Computed values

HISS predicts that the (010) surface of Zr2TiIr2In3 in Amm2 (12.9 Å film) (remark: doubtful: it includes the strain energy of another functional's geometry) has a surface energy per unit area of 2.06 J/m².